With DFT (r2SCAN), we obtain for the (11-20) surface of Ir3Co (R-3m) (8.0 Å film) (remark: doubtful) a work function of 4.7 eV.

With r2SCAN+SOC, we obtain for the (11-20) surface of RuIrPd (P3m1) (5.4 Å film) a work function of 4.9 eV.

Calculations on the Nb2MoGe6(001) surface (C222) (6.7-Å-thick slab) with OFR2 yield a work function of 4.1 eV.

Calculations on the SrAu2Zn2(100) surface (P4/nmm) (6.8-Å-thick slab) with DFT (LDA) yield a work function of 3.4 eV.

Calculations on the diniobium carbide(11-20) surface (P-3m1) (4.7-Å-thick slab) with DFT (r2SCAN) yield a work function of 3.3 eV.

With DFT (r2SCAN), we obtain for the (10-10) surface of Pd5Ni (R32) (8.1 Å film) a work function of 4.6 eV.

Calculations on the NbMnRuIr(110) surface (F-43m) (8.7-Å-thick slab) with DFT (r2SCAN) yield a work function of 4.7 eV.

With DFT (r2SCAN), we obtain for the BaZrIr(100) surface (P4/nmm) (11.7-Å-thick slab) a work function of 2.7 eV.

Calculations on a (11-20) film of Pt7Ni2 (about 7 Å thick ({211} on the underlying cubic axes), with Au for the outermost Pt) with DFT-PBEsol yield a work function of 5.4 eV.

With DFT (r2SCAN), we obtain for a (100)-oriented film of TaCo2Ni (~9 Å thick, outermost Co replaced by Ru) (remark: doubtful) a work function of 4.7 eV.

Calculations on a (110) film of MgNbCo2 (about 9 Å thick) with hybrid DFT (HSE06) (remark: doubtful) yield a work function of 4.2 eV.

Calculations on the MgYRh4Sb2(11-20) surface (R-3m) (11.1-Å-thick slab) with HSEsol yield a work function of 4.0 eV.

Calculations on the ScRhPtSn(100) surface (I-4m2) (6.3-Å-thick slab) with DFT-PBEsol yield a work function of 4.0 eV.

Calculations on a 2D form of In2GaV3C3Ge3 with MS2 (remark: doubtful) yield a work function of 4.0 eV.

With vdW-DF2, we obtain for the IrPt8(110) surface (I4/mmm) (11.7-Å-thick slab) a work function of 5.6 eV.

With DFT-PBEsol, we obtain for the (100) surface of LiFeO3 (Pnna) (4.8 Å film) (remark: not the ground state) a work function of 6.4 eV.